Crystal & Space group & System & Theory & Remark & Result \\
\hline
a-WO3 surface (4.1 OH nm⁻²) representing the native oxide of tungsten & - & MoF6 adsorbed, in-plane cell area 1.46 nm² & r2SCAN+rVV10 & one patch of a glass that a learned potential made & Δμ per cell on adsorption (positive for positive end outward) 0.09 e Å; ZPE correction to E_ads 0.02 eV; adsorption entropy from harmonic vibrational frequencies at 250 °C and 1 bar -139 J/(mol K) \\
O at the CSL interface of Rh(111) with two graphene layers & - & solute density one per 0.81 nm², 13:16 coincidence cell, 13.9° rotation, graphene strained by -1.6% and -1.6% & rev-vdW-DF2 & the same calculation in r2SCAN missed its lab check; an idealized interface, with no sites tried inside the graphene & Rice-Wang change in work of separation per solute atom, solute on the Rh fracture surface (negative if embrittling) -0.28 eV \\
H-passivated Si(100)-2×1 with each dimer atom bonded to one H & - & reaction Si-H* + Mo(PhEt)2 → Si-Mo(PhEt)(PhEt·H)* (Mo(PhEt)2 = bis(ethylbenzene)molybdenum), in-plane cell area 1.18 nm², pressure of the gas 10 Pa & transition-state theory on r2SCAN+rVV10 & this method missed its lab check on sticking probabilities; a lower path may exist; an electron probably moves on adsorption; crowded by its periodic images; the saddle may be that of another motion & activation energy of the reaction from the adsorbed state, from the local Arrhenius slope at 250 °C 1.44 eV; log10 of the first-order pre-exponential factor for reaction of the adsorbed species in s⁻¹ at 250 °C 12.3; log10 of the first-order rate constant for reaction of the adsorbed species, in s⁻¹, at 250 °C -1.6 \\
the gas-phase reaction WO2(NMe2)2 → WO2(NMe2) + NMe2 & - & - & PBE0-D3(BJ) & - & R(W-N_LG) in the reactant, LG = leaving group 1.936 Å; total Wiberg-Mayer bond index to the leaving ligand 0.94; relaxed force constant of the dissociating bond 415 N/m; QTAIM charge of the leaving ligand in the reactant -0.42 e; D_e (frozen fragment geometries) 392 kJ/mol \\
monoclinic HfO2 & - & hydrogen–nitrogen complex (H_i–N_O), charge +1, spin 1/2, on the O site with 3 Hf at a mean 2.08 Å, about C1 symmetry, nucleus: O with 4 Hf at 2.15 to 2.29 Å, 2.57 Å from the atom with the most spin & r2SCAN on HSE06 geometries & this charge is never the stable one; in a test radical the isotropic part was over 25% off the all-electron value & isotropic part of the ¹⁷O hyperfine tensor -9.74 MHz; axial component of the ¹⁷O hyperfine tensor, (A∥ − A_iso)/2 -6.87 MHz \\
gas-phase dissociative ionization e⁻ + SiF3(OSiMe3) → SiF3 + OSiMe3⁺ (rearranged) + 2 e⁻ & - & - & B2GP-PLYP-D3(BJ)//ωB97X-D3(BJ) & not checked against measurements & thermochemical threshold at 0 K 12.21 eV \\
tetragonal (P42/nmc) Hf0.5Zr0.5O2 with Sr on 3.12% of the cation sites and compensating vacancies on 1.56% of the O sites & - & clamped to the polar phase's (111) plane at -3% biaxial strain, in its own lowest orientation, one quasi-random Zr16Hf15SrO63 cell & r2SCAN+rVV10 & the tetragonal cell is distorted, and is tetragonal only on average & calculated density 7.971 g/cm³; effective polar-mode frequency 292 cm-1 \\
hexagonal GaN & P63mc, no. 186 & N-site Bi at an IDB* on the (10-10) plane, charge state 0 & r²SCAN & not checked against measurements & E_seg at the site nearest the fault plane, negative for binding 0.135 eV; ΔE_seg (most favorable site near the fault, negative = segregation favored) -0.052 eV \\
clean C54-TiSi2(001) & - & reaction HfCl4 → HfCl3* + Cl* at a full inhibitor layer of acetic acid (bound by AcOH → C2H3O2* + H*; 3.2 per nm²), in-plane cell area 1.57 nm² & r2SCAN+rVV10 & not checked against measurements; from a constrained structure, not a true saddle; the slab has a lower form & saddle-point energy relative to the isolated reactants -1.14 eV; activation energy from the adsorbed state 0.50 eV; shift of the transition-state energy by the inhibitor, inhibited less uninhibited surface, each at its best site 2.25 eV \\
amorphous Ga-Zn oxide (Ga:Zn = 1:5) & - & - & r²SCAN & a learned potential made the glass & ε_∞ 3.99; density 5.27 g/cm³ \\
the reaction Al(acac)(CH3)* → Al(acac)* + CH3* on Al/Rh-terminated RhAl(110) & - & acac: acetylacetonate & rev-vdW-DF2 & this method puts whole depositions too far uphill & reaction energy at infinite separation of the adsorbed species 0.30 eV \\
Bi solute at the Σ5(210)[001] STGB in fcc Al & - & solute concentration at the boundary of 1 atom/0.89 nm² & GGA-PBEsol & only its sign in r2SCAN was checked against measurements & Rice-Wang change in work of separation per solute atom, solute left in its as-cleaved position (negative if embrittling) -0.99 eV \\
Al-doped tetragonal (P42/nmc) Hf0.5Zr0.5O2 with Al on 6.25% of cation sites and compensating vacancies on 1.56% of O sites & - & -1% biaxial strain relative to the polar phase's (111) plane, lowest-energy orientation for this phase, one Hf15Zr15Al2O63 SQS cell & r²SCAN & the same calculation in r2SCAN+rVV10 missed its lab check; the tetragonal cell is distorted, and is tetragonal only on average & ΔE relative to the polar Pca2_1 film 5.1 meV per formula unit \\
pristine wurtzite ZnO(10-10) & - & reaction ZnCl2(PMe3)* + PMe3(g) → ZnCl2(PMe3)2* at a top Zn atom (originally bonded to 3 O), 1.34 nm² slab cell & HSE06-D3(BJ)//r2SCAN+rVV10 & not checked against measurements; a state may be metastable & ΔE of ligand uptake -1.37 eV \\
shorted SrNbO3(001)/KNbO3(001)/SrNbO3(001) MFM stack (tetragonal P4mm ferroelectric, NbO2 electrode termination) & - & 17 cation planes thick, ending in KO, cubic perovskite SrNbO3 strained to fit the film, abrupt single-domain model, polarity named as it started, at the interface that the polarization points away from & r2SCAN+rVV10 & not checked against measurements; the film lost most of its polarization as it relaxed & N_contacts/A for K(film)–Nb(electrode) 25.4 per nm²; shortest K(film)–Nb(electrode) distance 3.47 Å; mean contact distance between the film's potassium and the electrode's niobium atoms 3.47 Å; N_contacts/A for K(film)–Sr(electrode) 6.3 per nm²; shortest K(film)–Sr(electrode) distance 4.05 Å; mean contact distance between the film's potassium and the electrode's strontium atoms 4.05 Å \\
cubic BAs & F-43m & C on As's site next to interstitial H, in its lowest form at each charge & DD-r2SCAN & not checked against measurements & defect relaxation volume for q = 0 -8.5 Å³; biaxial strain coefficient of the formation energy, (001) plane, tensile strain positive, charge state q = 0 118 meV/%; minimum ∂E_form/∂ε over orientations, uniaxial tension along [110] with lateral relaxation, charge state 0 13 meV/%; dE_f/dε for uniaxial stress ∥ [110] (ε > 0 in tension, q = 0, max. over orientations) 103 meV/% \\
(100)-oriented Si0.5Ge0.5 in the 2×1 dimer reconstruction with one chemisorbed H at every dimer atom & - & F atom (in C5H3F6O2; bonded to C; one of 6 alike) of reacted hexafluoroacetylacetone (enol) (turned into C5H3F6O2 (with H from the slab, on Si)), adsorption density 0.82 nm⁻² & HSE06 ΔSCF on r2SCAN+rVV10 geometries & its lab check passed, but had no case like this; one random arrangement of the alloy; other products may be lower & E_B(F 1s) (adsorbate-free surface E_vac = 0, calibrated to one experimental line) 692.79 eV \\
Ta(NtBu)(NEt2)3 adsorbed on Ge(100)-(2×1), with one Cl on each dimer atom & - & coverage 0.39 × 10¹⁴ cm⁻², molecular state & r2SCAN+rVV10 & not checked against measurements; the gap nearly closes, so it's sensitive to the cell and method & adsorption energy (negative if bound) -0.75 eV \\
H-covered Si(001)-2×1 doped with a single Sn atom at the first atom's dimer-partner site & - & reaction H* + H* → H2(g) (recombinative desorption) at neighbouring atoms of two dimers in one row (Si-H and Si-H), in-plane supercell area 2.36 nm² & HSE06-D3(BJ)//r2SCAN+rVV10 & r2SCAN+rVV10 missed its lab check on barriers & E_a 2.33 eV; E_a,rev (from adsorbed products) 0.06 eV; overall activation energy, largest rise from any state to a later one, with desorption included 2.34 eV \\
orthorhombic Cu5K2Te5 & Cmcm, no. 63 & r2SCAN-optimized geometry with lattice parameters a < b < c & HSE06 + Boltzmann transport with a constant relaxation time & the same calculation in r2SCAN missed its lab check on Hall coefficients for a constant mean free path; without dispersion, so weakly bound layers or chains may lie too far apart; a component's sign depends on the scattering that is assumed; may not be converged; so anisotropic that a polycrystal's value can lie far from the mean; numerically unsure, as it hardly conducts in one direction & ordinary Hall coefficient for B ∥ a and ω_cτ ≪ 1 at 295 K (R_H < 0 for electrons) 46.0 ×10⁻¹⁰ m³/C; low-field ordinary Hall constant at 295 K for a field applied along the b direction (positive if hole-like) 20.2 ×10⁻¹⁰ m³/C; ordinary weak-field Hall coefficient at 295 K with the field along the c axis (negative for electron-like carriers) -8.86 ×10⁻¹⁰ m³/C; directional mean of the ordinary Hall coefficient for ω_cτ ≪ 1 at 295 K (R_H < 0 for electrons) 19.1 ×10⁻¹⁰ m³/C \\
all-amorphous Al2O3-on-InGaZn4O7 stack & - & Al atom (bonded to 5 O at 1.77 to 1.96 Å; 1.8 Å into the amorphous Al2O3 from the interface) in a stack & PBEsol ΔSCF on HSE06 geometries & atoms' shifts narrowly missed their lab check; one small model of the interface; the frozen core made Al's shifts 12% off in test molecules & Al 2p XPS peak shift towards higher binding energy from the average position inside the amorphous Al2O3 -0.06 eV; initial-state Al 2p CLS (vs. a-Al2O3 interior average) 0.13 eV; final-state contribution to the Al 2p core-level shift relative to the mean line inside the amorphous Al2O3 -0.19 eV \\
uncovered (110) face of molybdenum & - & C atom (bonded to 3 C and Ru; one of 2 alike) of intact adsorbed tricarbonyl(2,3-dimethylbutadiene)ruthenium, adsorption density 0.89 nm⁻² & r2SCAN on r2SCAN+rVV10 geometries & at best metastable, as a reacted form is lower & ground-state q_Bader(C) -0.14 e \\
gas-phase dissociative electron attachment e⁻ + AlCl(NMe2) → AlCl + NMe2⁻ & - & - & PBE0-D3(BJ)//ωB97X-D3(BJ) & not checked against measurements & thermochemical threshold at 0 K 1.52 eV \\
dissociative ionization of gaseous W(C2H4)(CO)4 by electron impact to give W(C2H4)(CO)3 + CO⁺ + 2 e⁻ & - & - & B2GP-PLYP-D3(BJ)//ωB97X-D3(BJ) & not checked against measurements & thermochemical threshold at 0 K 16.04 eV \\